| formula | symmetry | case | theory | remark | result | expt. |
|---|---|---|---|---|---|---|
| InB₃N₃Sb | Cm, monoclinic | - | OFR2 | - | density of states within about 0.2 eV of the Fermi energy 0.184 states/eV per atom | - |
| MnFe3 | R-3m | - | LDA | doubtful: it includes the strain energy of another functional's geometry | formation energy per atom 0.07 eV per atom | - |
| lithium orthotantalate | I4̄3m, cubic | - | HSE06 | - | Poisson's ratio νH in the Hill approximation 0.239; polycrystalline longitudinal sound velocity 5.729 km s⁻¹; isotropic aggregate VS 3.356 km s⁻¹; Debye temperature from elastic wave velocities 526.9 K | - |
| InB₄P₂As₃ | Imm2, orthorhombic | - | r2SCAN | - | ρ_calc 4.939 g/cm^3; average nearest-neighbor distance ⟨dNN⟩ 2.086 Å; lattice parameter along the a axis 3.368 Å; unit-cell edge length b 18.20 Å; lattice parameter c 4.878 Å; average nearest-neighbor distance at the 4-coordinate B site 2.064 Å | - |
| PbSnO₂ | Pmmn, orthorhombic | - | rev-vdW-DF2 | - | strong optical absorption onset E_onset at 10 μm⁻¹ 1.416 eV; reflectivity R(λ = 589 nm) 22.23 %; refractive index at a wavelength of 589 nm 2.670; Im(ñ) at 589 nm 0.514; refractive index at a wavelength of 193 nm 1.783; Im(ñ) at 193 nm 1.500 | - |
| NaLaTi2O6 | P4/mmm | +1.6% uniaxial strain along [110] | r2SCAN | - | lattice parameter along the a axis 3.891 Å; lattice parameter c 7.791 Å; ρ_calc 4.980 g/cm^3; average nearest-neighbor distance ⟨dNN⟩ 2.086 Å; shortest La–neighbor distance in the first coordination shell 2.663 Å; maximum first-shell bond length around lanthanum 2.778 Å | - |
| YSc6InN8 | C2/m | +3% biaxial strain in the (001) plane | r2SCAN | - | hole effective mass (harmonic mean over directions) 0.423 mₑ; elastic strain energy 25.45 meV per atom; avg. in-plane stress (+ = tension) 10.91 GPa | - |
| ω-titanium | - | - | TPSS | - | theoretical bandgap 0.00 eV | Ti (hexagonal): band gap 0 eV (a metal, no gap) |
| Ca3CePd4 | P4/mmm | - | MACE-MPA-0 (machine-learned potential) | - | formation energy per atom -0.68 eV per atom | - |
| ZrNb₂Si₃Ge₃ | C2, monoclinic | - | r2SCAN | - | ρ_calc 6.695 g/cm^3; average nearest-neighbor distance ⟨dNN⟩ 2.642 Å; lattice parameter along the a axis 4.967 Å; unit-cell edge length b 8.538 Å; lattice parameter c 6.775 Å; conventional unit-cell parameter β 90.01 deg | - |
| cubic perovskite GeTiO₃ | - | - | MACE-MPA-0 (machine-learned potential) | - | compression modulus 157 GPa | - |
| In5AlAs6 | Pm | - | PBEsol | - | formation energy per atom -0.23 eV per atom | - |
| Ir₂Co₈NiRh | C2, monoclinic | - | MS-B86bl | - | total magnetic moment per atom 1.37 μB per atom | - |
| C₂₂H₂₄Te₄ | P1̄, triclinic | - | SevenNet-l3i5+D3(BJ) (machine-learned potential) | - | average volume per atom 11.0 Å³/atom | - |
| CrFe5Zn2 | I4/mmm | - | rVV10 | doubtful | density of states within about 0.2 eV of the Fermi energy 0.677 states/eV per atom; spin polarization near the Fermi level -21.01 %; Voigt–Reuss–Hill shear modulus 97.21 GPa; VRH-averaged elastic modulus E 243.7 GPa; single-crystal elastic constant C11 251.5 GPa; single-crystal elastic constant C12 142.0 GPa | - |
| Ni2Cu2InSb | P-6m2 | - | PBEsol | doubtful: the cell is unstable against strain in DFT | single-crystal elastic constant C11 66.30 GPa; single-crystal elastic constant C12 269.4 GPa; single-crystal elastic constant C13 84.46 GPa; single-crystal elastic constant C33 241.9 GPa; single-crystal elastic constant C44 22.40 GPa | - |